V_O in low-density a-InGaZnO$_4$ (5.24 g/cm³), mean value over the sites / HISS (remark: a learned potential made the glass; not checked against measurements; in r2SCAN it would probably ionise first at most sites; a larger cell would probably lower r2SCAN's barrier at most sites) / minimum one-hop energy barrier for vacancy migration, charge 0: 1.76 eV
O-site vacancy in 5:1 Ga:Zn amorphous oxide (cation atomic ratio), mean value over the sites / HSE06 (relaxed in HSE06) (remark: a learned potential made the glass; not checked against measurements; only 4 of 32 sites gave a value; in r2SCAN it would probably ionise first at some sites) / lowest single-hop barrier (charge 0, the O about it rearrange, while its electrons stay on the same two metals): 1.26 eV
H interstitial in amorphous In-Ga-Zn-O (In:Ga:Zn = 1:2:1), mean value over the sites / DD-PBE0 (remark: a learned potential made the glass; not checked against measurements; in r2SCAN it would probably ionise first at some sites) / smallest activation energy for an elementary H jump between metal cations, charge state -1: 0.89 eV